We ran transition-state theory on HSE06-D3(BJ)//r2SCAN+rVV10 on the reaction O-H* + RuO4 → O-RuO3(OH)* at a full inhibitor layer of 1,2,4-triazole (bound by triazole + OH* → C2H2N3* + H2O; 3.4 per nm²) on amorphous SiO2 with 4.1 OH per nm² (1.45 nm² cell, gas at 10 Pa) (remark: not checked against measurements; an unconfirmed saddle; its electronic state is in doubt; one patch of a glass that a learned potential made; the slab has a lower form; with estimated vibrations) and found that its log10[k(250 °C)/s⁻¹] for the adsorbed precursor state reacting is -7.3.